Task: estimate the r2SCAN result for MoFeCoGe (F-43m).
Answer: density ρ 9.389 g/cm3, mean nearest-neighbour distance 2.534 angstrom, lattice parameter a 5.853 angstrom and average of the 8 shortest interatomic distances from the Mo site 2.534 angstrom